Simulation summary

Compound; Symmetry; System; Theory; Result
Mn4O3F9; C2; -; PBE+U; "length of lattice vector a 9.330 Å; b 5.035 Å; unit cell dimension c 8.746 Å; β angle of the conventional unit cell 107.3 degrees"
tetragonal GeSi₂N₄; I4̄2d; -; PBE; "length of lattice vector a 6.606 Å; unit cell dimension c 6.699 Å; density 4.199 g/cm3; average nearest-neighbour interatomic distance 1.774 Å"
monoclinic Ni₃In₂Bi₂; C2/m; +2.4% isotropic strain within the (010) plane; PBEsol; "length of lattice vector a 12.86 Å; b 4.034 Å; unit cell dimension c 5.507 Å; density 10.07 g/cm3; average nearest-neighbour interatomic distance 2.610 Å; minimum first-shell coordination distance d_min of Ni 2.580 Å"
monoclinic ordered Zn₀.₅Cd₀.₅WO₄; P2; uniaxial strain ε = -1.6% along [100]; r2SCAN; "length of lattice vector a 4.777 Å; b 5.894 Å; unit cell dimension c 5.038 Å; density 7.884 g/cm3; average nearest-neighbour interatomic distance 1.891 Å; minimum first-shell coordination distance d_min of W 1.791 Å"